Crystal	Symmetry	Functional	Remark	Result
In3VF6	Pnnm	HSE	-	high-frequency dielectric constant 4.93; index of refraction (n) 2.22; optical birefringence 0.949; sub-gap reflectivity R 0.143; electronic polarizability α_e 24.7 Å³ per formula unit
CoInTaS3	P2_1/m	HSE	-	high-frequency dielectric constant 12.4; index of refraction (n) 3.53; optical birefringence 1.027; sub-gap reflectivity R 0.311; electronic polarizability α_e 23.0 Å³ per formula unit
Bi3ScSe6	P2_1/m	r²SCAN and r²SCAN+rVV10	-	high-frequency dielectric constant 13.6; lattice contribution to the static dielectric constant 33.9; index of refraction (n) 3.68; optical birefringence 0.299; sub-gap reflectivity R 0.328; electronic polarizability α_e 52.7 Å³ per formula unit
MnSnGeO5	C2/c	r²SCAN+U and HSE06	has imaginary modes	high-frequency dielectric constant 3.57; index of refraction (n) 1.89; optical birefringence 0.060; sub-gap reflectivity R 0.095; electronic polarizability α_e 10.8 Å³ per formula unit; highest polar LO phonon frequency 852 cm⁻¹
kesterite-type Ag2ZnGeSe4	-	r²SCAN	-	high-frequency dielectric constant 8.37; lattice contribution to the static dielectric constant 2.80; index of refraction (n) 2.89; optical birefringence 0.004; sub-gap reflectivity R 0.236; electronic polarizability α_e 33.7 Å³ per formula unit
NaZnSiO3(OH)	P2_12_12_1	HSE	-	high-frequency dielectric constant 2.52; index of refraction (n) 1.59; optical birefringence 0.027; sub-gap reflectivity R 0.052; electronic polarizability α_e 7.39 Å³ per formula unit
La2GeO4(CO3)	P-1	HSE	-	high-frequency dielectric constant 3.39; index of refraction (n) 1.84; optical birefringence 0.082; sub-gap reflectivity R 0.088; electronic polarizability α_e 15.6 Å³ per formula unit
KCuC2	P4_2/mmc	r²SCAN	-	high-frequency dielectric constant 3.83; lattice contribution to the static dielectric constant 2.62; index of refraction (n) 1.96; optical birefringence 0.374; sub-gap reflectivity R 0.105; electronic polarizability α_e 10.4 Å³ per formula unit
LaCrO4(OH)	P2_1/c	r²SCAN	-	high-frequency dielectric constant 3.88; lattice contribution to the static dielectric constant 8.65; index of refraction (n) 1.97; optical birefringence 0.031; sub-gap reflectivity R 0.107; electronic polarizability α_e 12.3 Å³ per formula unit
KPuO2(CO3)	P63/mmc	r²SCAN and HSE06	-	high-frequency dielectric constant 2.80; lattice contribution to the static dielectric constant 3.37; index of refraction (n) 1.67; optical birefringence 0.035; sub-gap reflectivity R 0.063; electronic polarizability α_e 9.99 Å³ per formula unit
Ba3CaNb2O9	P-3m1	HSE	-	high-frequency dielectric constant 4.17; index of refraction (n) 2.04; optical birefringence 0.041; sub-gap reflectivity R 0.117; electronic polarizability α_e 27.1 Å³ per formula unit
ilmenite-type TlSbO3	R-3	r²SCAN and r²SCAN+rVV10	-	high-frequency dielectric constant 4.24; lattice contribution to the static dielectric constant 6.33; index of refraction (n) 2.06; optical birefringence 0.055; sub-gap reflectivity R 0.120; electronic polarizability α_e 10.7 Å³ per formula unit
Ag3F4	I-42d	r²SCAN and HSE06	-	high-frequency dielectric constant 4.59; lattice contribution to the static dielectric constant 8.40; index of refraction (n) 2.14; optical birefringence 0.438; sub-gap reflectivity R 0.132; electronic polarizability α_e 12.3 Å³ per formula unit
CaCoF4	I4_1/a	HSE	-	high-frequency dielectric constant 2.26; index of refraction (n) 1.50; optical birefringence 0.002; sub-gap reflectivity R 0.040; electronic polarizability α_e 5.31 Å³ per formula unit
CsCuS4	P2_12_12_1	HSE	-	high-frequency dielectric constant 4.49; index of refraction (n) 2.12; optical birefringence 0.500; sub-gap reflectivity R 0.129; electronic polarizability α_e 19.6 Å³ per formula unit
CdC4N2H4Cl2	C2/m	r²SCAN and r²SCAN+rVV10	-	high-frequency dielectric constant 3.11; lattice contribution to the static dielectric constant 1.74; index of refraction (n) 1.76; optical birefringence 0.169; sub-gap reflectivity R 0.076; electronic polarizability α_e 16.2 Å³ per formula unit